compound  symmetry  system  method  longitudinal modulus used as AMSET input [GPa]
Ga1 In1 Te2  R3m, No. 160  temperature: 600, bands: hse06, carriers: electrons, doping: 19  strained cells' stresses (r2SCAN+rVV10)  45
As4 Mg3 Na1 Nb1  P-43m, No. 215  temperature: 600, bands: hse06, carriers: holes, doping: 19  strained cells' stresses (r2SCAN)  53
Ag2 Mg1 Si1 Te4  I-42m, No. 121  temperature: 600, bands: hse06, carriers: holes, doping: 19  strained cells' stresses (r2SCAN)  63
Al2 In1 Sb3  Cc, No. 9  -  strained cells' stresses (r2SCAN+rVV10)  92
Au3 Ta1 Te4  P-43m, No. 215  temperature: 300, bands: hse06, carriers: holes, doping: 19  strained cells' stresses (r2SCAN+rVV10)  56
Ag1 In1 Se1 Te1  I2_12_12_1, No. 24  temperature: 900, bands: hse06, carriers: holes, doping: 19  strained cells' stresses (r2SCAN)  63
Ge1 Sn2 Te3  Cmc2_1, No. 36  temperature: 600, bands: hse06, carriers: holes, doping: 19  strained cells' stresses (r2SCAN+rVV10)  44
ZnPdO2  P42/mmc  temperature: 900, bands: hse06, carriers: electrons, doping: 19  strained cells' stresses (r2SCAN)  210
hexagonal GeSb2Te4  R-3m  temperature: 600, bands: hse06, carriers: holes, doping: 19  strained cells' stresses (r2SCAN+rVV10)  66
Ag1 Au1 Se3 Si1  Cc, No. 9  temperature: 600, bands: hse06, carriers: electrons, doping: 19  strained cells' stresses (r2SCAN+rVV10)  52
P2 Se6 Sn2  R-3, No. 148  temperature: 600, bands: hse06, carriers: holes, doping: 19  strained cells' stresses (r2SCAN+rVV10)  32
Ag2 Hf1 O3  R3c, No. 161  temperature: 900, bands: hse06, carriers: electrons, doping: 19  strained cells' stresses (r2SCAN)  145
Cu2 S1 Si1 Te3 Zn1  Cm, No. 8  -  strained cells' stresses (r2SCAN)  102
Cs1 In1 Sb4  Pnma, No. 62  temperature: 600, bands: hse06, carriers: electrons, doping: 19  strained cells' stresses (r2SCAN)  39
Ni3 O8 Zn2  C2/m, No. 12  -  strained cells' stresses (r2SCAN+U)  248
Mg1 Te3 Zn1  Pnma, No. 62  temperature: 600, bands: hse06, carriers: electrons, doping: 19  strained cells' stresses (r2SCAN+rVV10)  72